According to PBEsol on r2SCAN geometries, Be impurity in tantalum carbide (No. 225) (rich limits set by the pure elements or spontaneous vacancies, ignoring other compounds) (remark: the same calculation in r2SCAN missed its lab check) has an equilibrium activation energy of diffusion by C vacancies, from its most stable site (Ta-rich) of 2.69 eV and an equilibrium activation energy of diffusion by C vacancies, from its most stable site (C-rich) of 3.27 eV.